Simulation summary

Within r2SCAN+rVV10, orthorhombic Ba2 Ni1 Zn1 [Amm2, No. 38] is found to have a shear modulus of 8 GPa and a Young's modulus of 20 GPa.
orthorhombic Ir1 Ti5 [Cmmm, No. 65] was studied in r2SCAN, where its shear modulus equals 52 GPa and its Young's modulus equals 138 GPa.